{"compound": "Mg14SnTe16", "space_group": "#44", "system": "silver interstitial", "method": "r2SCAN+rVV10", "remark": "may include the filling of a band", "binding energy of one added Ag atom [eV]": 0.13}
{"compound": "BaF5In", "space_group": "#14", "system": "silver interstitial", "method": "r2SCAN meta-GGA", "remark": "may include the filling of a band", "binding energy of one added Ag atom [eV]": -3.19}